r2SCAN+rVV10 on rescaled rev-vdW-DF2 geometries run on hafnium replacing one host atom in the outermost plane of the niobium (110) surface (remark: the same calculation in rev-vdW-DF2 missed its lab check on pure metals) finished: Hf_Nb defect formation energy with chemical potentials from solid Hf and solid Nb = -0.13 eV, E_seg (vs. equivalent site 4.6 Å deep, negative when this site is preferred) = -0.38 eV
r2SCAN+rVV10 on rescaled rev-vdW-DF2 geometries run on Ru_Ni defect 4.2 Å beneath the Al/Ni-terminated (110) surface of NiAl (remark: the same calculation in rev-vdW-DF2 missed its lab check on pure metals) finished: energy to replace one nickel atom with ruthenium, using solid ruthenium and ferromagnetic solid nickel as reservoirs = -0.11 eV
rev-vdW-DF2 run on platinum replacing one host atom in the outermost plane of the copper (110) surface (remark: this method missed its lab check on pure metals) finished: Pt_Cu defect formation energy with chemical potentials from solid Pt and solid Cu = -0.19 eV, E_seg (vs. equivalent site 3.7 Å deep, negative when this site is preferred) = 0.38 eV
r2SCAN+rVV10 on rescaled rev-vdW-DF2 geometries run on Ti in place of one Ni atom 0.3 Å below the Ni/Si-terminated NiSi(111) surface, axes b < a < c, Ti relaxes off the site (remark: the same calculation in rev-vdW-DF2 missed its lab check on pure metals) finished: energy to replace one nickel atom with titanium, using solid titanium and ferromagnetic solid nickel as reservoirs = 0.23 eV, E_seg (vs. equivalent site 4.0 Å deep, negative when this site is preferred) = -1.05 eV
BEEF-vdW on rescaled rev-vdW-DF2 geometries run on Pt occupying a single Si vacancy 4.2 Å below the MnP-type RhSi(011) surface with Si termination, axes b < a < c (remark: the same calculation in rev-vdW-DF2 missed its lab check on pure metals) finished: Pt_Si defect formation energy with chemical potentials from solid Pt and solid Si = 2.89 eV
RPBE on rescaled rev-vdW-DF2 geometries run on Co(0001) (FM state) with Cu on one Co site 4.0 Å deep (remark: the same calculation in rev-vdW-DF2 missed its lab check on pure metals) finished: energy to replace one cobalt atom with copper, using solid copper and ferromagnetic solid cobalt as reservoirs = 0.45 eV
rev-vdW-DF2 run on Ir(111) slab with a single Mo-for-Ir substitution at 4.4 Å depth (remark: this method missed its lab check on pure metals) finished: Mo_Ir defect formation energy with chemical potentials from solid Mo and solid Ir = -1.28 eV
RPBE on rescaled rev-vdW-DF2 geometries run on Cu in place of one Ta atom 0.6 Å below the N-terminated ε-TaN(10-11) surface (remark: the same calculation in rev-vdW-DF2 missed its lab check on pure metals) finished: Cu_Ta defect formation energy with chemical potentials from solid Cu and solid Ta = 1.54 eV, E_seg (vs. equivalent site 3.7 Å deep, negative when this site is preferred) = -2.59 eV